Simulation summary

Formula	Space group	Case	Theory	Work function [eV]	measured
Ca2Cd5 (110)	Ibam	-	r2SCAN	3.02	-
anti-NiAs-type niobium(III) nitride (10-11)	-	-	r2SCAN	3.72	NbN (phase not stated): work function 3.92 eV
beta-niobium subnitride (20-21)	-	-	r2SCAN	3.39	-
BaPt2SnBi (101)	P2_1/m	-	r2SCAN	2.90	-
Zr4BN (110)	Imma	-	r2SCAN	3.60	-
Co2Al3 (107)	I4/mmm	-	r2SCAN	4.39	-
LaPdSi2 (131)	Cmcm	-	r2SCAN	3.69	-
Y5AuTe4 (001)	I4/m	-	r²SCAN+rVV10	3.24	-
Y3GaN (210)	Pm-3m	-	r2SCAN	3.23	-
MoCr3 (201)	Cmcm	-	r2SCAN	4.06	-
Sc3TaCo4	P4/mmm	(104) surface	r2SCAN	4.07	-
ordered Mg0.5Zn0.5Ga (010)	Pnma	-	r2SCAN	4.19	-